## SrCaGaSn (space group Amm2, No. 38)
r2SCAN results
main component Vzz of the EFG tensor at Sn: 7.35 ×10²¹ V/m²
η of the EFG at Sn: 0.59

## CuZn(SeO3)2 (space group P2_1/c, No. 14)
r2SCAN results
ratio of bulk modulus to shear modulus: 1.58
longitudinal sound velocity: 4.67 km s⁻¹
vt: 2.74 km s⁻¹
vm: 3.03 km s⁻¹
Debye temperature θD: 398 K
amorphous limit of the lattice thermal conductivity: 1.1 W m⁻¹ K⁻¹